Computed values

Within AM05, a neutral Nb vacancy (4-fold site) in Nb5Si2P (Fmmm) (32-atom cell, from the pure elements) (remark: doubtful: it includes the strain energy of another functional's geometry) is found to have a formation energy of 2.3 eV.

The point defect S$_\text{O}$ (site 2 of 3) in Ag1 O8 Pd4 (C2/m) (1 in every 16 substituted) was studied in PBEsol, where its substitution energy equals 0.3 eV.